Calculated properties

Ga2AlN2P [P63mc] / r2SCAN+rVV10 / volume per atom 13.9 Å^3/atom
Zn2Sc2S2Se3 [P-3m1] / rev-vdW-DF2 / volume per atom 23.5 Å^3/atom
NbW6Al [R-3m] / MS1 / density of states N(E) averaged over approximately E_F ± 0.2 eV 0.607 states/eV per atom
SrMnWO6 [P312] / r²SCAN / volume per atom 13.3 Å^3/atom
LaIrSi2 [Cmcm] / optB88-vdW / density of states N(E) averaged over approximately E_F ± 0.2 eV 0.533 states/eV per atom
Cd7SSe5Te [R3m] / vdW-DF2 (remark: doubtful: it includes the strain energy of another functional's geometry) / formation energy from the elements -0.44 eV per atom
Cs2SeS2 [Cmc21] / DFT-LDA / directionally averaged hole effective mass (harmonic mean) 2.825 m₀
Pd5Si2 [C2/c] / MACE-MPA-0 (machine-learned potential) / bulk modulus 141 GPa